According to DFT-PBEsol, copper chromium disulfide (112̄0) in R3m (d_slab = 5.2 Å) has an average nearest-neighbor distance ⟨dNN⟩ of 2.231 Å, a distance between the top and bottom atomic planes of the slab of 3.687 Å and a smallest interatomic separation of 2.173 Å.

According to DFT-PBEsol, the (100) surface of Mn2Sb in P4/nmm (3.9 Å film) (remark: not the ground state) has an average nearest-neighbor distance ⟨dNN⟩ of 2.629 Å, a distance between the top and bottom atomic planes of the slab of 2.900 Å and a smallest interatomic separation of 2.609 Å.

At the DFT (LDA) level, a (100) thin film of IrO₄Ti (t_film ≈ 10 Å, surface ∥ parent {110}_tet, S replacing the outermost O) shows an average nearest-neighbor distance ⟨dNN⟩ of 1.983 Å, a thickness between the outermost atoms of 10.01 Å and a first-neighbor distance from a substitutional site to the film's host atoms of 2.384 Å.

At the DFT (r2SCAN) level, ThCr2Si2-type As₂LaNi₂ (101) (d_slab = 11.4 Å) shows an average nearest-neighbor distance ⟨dNN⟩ of 2.456 Å, a distance between the top and bottom atomic planes of the slab of 10.46 Å and a smallest interatomic separation of 2.261 Å.

At the DFT-PBEsol level, AuCuSn₂ (001) in Pnnm (d_slab = 4.3 Å) shows an average nearest-neighbor distance ⟨dNN⟩ of 2.637 Å, a distance between the top and bottom atomic planes of the slab of 2.354 Å and a smallest interatomic separation of 2.612 Å.

At the DFT-PBEsol level, the (11-20) surface of Ba2CaF6 in P-3m1 (4.2 Å film) shows an average nearest-neighbor distance ⟨dNN⟩ of 2.359 Å, a distance between the top and bottom atomic planes of the slab of 2.233 Å and a smallest interatomic separation of 2.238 Å.

At the DFT-PBEsol level, the (11-20) surface of InAlNSb in P3m1 (3.9 Å film) shows an average nearest-neighbor distance ⟨dNN⟩ of 2.069 Å, a distance between the top and bottom atomic planes of the slab of 3.289 Å and a smallest interatomic separation of 1.787 Å.

According to DFT-PBE, AlCuNi (100) in Imm2 (d_slab = 5.5 Å) has an average nearest-neighbor distance ⟨dNN⟩ of 2.441 Å, a distance between the top and bottom atomic planes of the slab of 4.068 Å and a smallest interatomic separation of 2.406 Å.

At the DFT-PBE level, the (10-10) surface of hcp Ni in P63/mmc (17.2 Å film) shows an average nearest-neighbor distance ⟨dNN⟩ of 2.459 Å, a distance between the top and bottom atomic planes of the slab of 15.55 Å and a smallest interatomic separation of 2.409 Å.

According to DFT-PBEsol, the (11-20) surface of GaVC2 in P3m1 (8.4 Å film) has an average nearest-neighbor distance ⟨dNN⟩ of 1.869 Å, a distance between the top and bottom atomic planes of the slab of 7.390 Å and a smallest interatomic separation of 1.403 Å.

At the DFT-PBEsol level, ordered Hf₀.₅Ti₀.₅Ge (010) in Amm2 (d_slab = 3.8 Å) shows an average nearest-neighbor distance ⟨dNN⟩ of 2.664 Å, a distance between the top and bottom atomic planes of the slab of 2.251 Å and a smallest interatomic separation of 2.623 Å.

According to DFT-PBEsol, ordered Sc₀.₆In₀.₄N (100) in C2/m (d_slab = 9.2 Å) has an average nearest-neighbor distance ⟨dNN⟩ of 2.147 Å, a distance between the top and bottom atomic planes of the slab of 8.069 Å and a smallest interatomic separation of 1.997 Å.

According to DFT-PBE, AgHf₄In (100) in C2/m (d_slab = 17.5 Å) has an average nearest-neighbor distance ⟨dNN⟩ of 3.004 Å, a distance between the top and bottom atomic planes of the slab of 15.47 Å and a smallest interatomic separation of 2.968 Å.

At the DFT-PBE level, GaInS₃ (101̄0) in R32 (d_slab = 5.6 Å) shows an average nearest-neighbor distance ⟨dNN⟩ of 2.325 Å, a distance between the top and bottom atomic planes of the slab of 6.570 Å and a smallest interatomic separation of 2.177 Å.

At the DFT-PBEsol level, a (0001) film of Sb (about 7 Å thick, with Bi for the outermost Sb) shows an average nearest-neighbor distance ⟨dNN⟩ of 2.967 Å, a thickness between the outermost atoms of 5.357 Å and a first-neighbor distance from a substitutional site to the film's host atoms of 2.967 Å.

At the DFT-PBE level, a 2D slab of AsFeTe₃ shows an average nearest-neighbor distance ⟨dNN⟩ of 2.562 Å, a thickness between the outermost atoms of 3.035 Å, a lattice parameter a of 6.854 Å and an average distance between each As atom and its closest neighbour of 2.480 Å.